Simulation summary

| crystal | theory | adatom–Zn bond length (shortest) at the lowest-barrier diffusion transition state [angstrom] | height above the topmost atom of the clean surface at the saddle point of the lowest-barrier hop [angstrom] | Bader charge at the saddle point of the lowest-barrier hop [e] | absolute Hirshfeld spin moment of the adatom at the saddle point of the easiest hop [μB] |
|---|---|---|---|---|---|
| a single Pd adatom on Zn(0001) | r²SCAN+rVV10 | 2.34 | 1.56 | -0.39 | 0.00 |